Computed values

Q: What does transition-state theory on rev-vdW-DF2//r2SCAN+rVV10 give for pentakis(dimethylamido)tantalum adsorbed on a full inhibitor layer of aniline (bound by aniline → C6H6N* + ½ H2; 2.0 per nm²), less one molecule per cell, on clean (110) surface of tungsten (1.48 nm² cell) (remark: not checked against measurements; with estimated vibrations)?
A: The Arrhenius desorption activation energy of the intact molecule at 250 °C is 0.91 eV, the 150 °C rate constant for desorption as the intact molecule, as log10(k/s⁻¹) is 8.7, the 250 °C rate constant for desorption as the intact molecule, as log10(k/s⁻¹) is 10.8 and the 350 °C rate constant for desorption as the intact molecule, as log10(k/s⁻¹) is 12.2.